First-principles data

MACE-MPA-0 (machine-learned potential) gives RhZnScO$_{4}$ in Imma, orthorhombic a bulk modulus B$_{0}$ of 155 GPa.